Calculated properties

| Formula | Case | Method | Remark | net Ir growth per cycle at 300 °C [atoms/nm²] |
|---|---|---|---|---|
| thermal ALD of Ir on Ir(100) from Ir(C2H4)2(acac), then N2H4 | doses: 10 Pa for 2 s then 100 Pa for 10 s, with 5 s purges, acac: acetylacetonate | a mean-field microkinetic model on rev-vdW-DF2 (worse than guessing on published processes) | this model missed its lab check; the precursor already loosens a ligand as it lands; the model has no sink for the precursor's carbon, so any that stays limits growth; saturation is unsure, as dense layers rebuild the surface; no growth of Ir; that may be false, as this functional puts deposition too far uphill | 0.052 |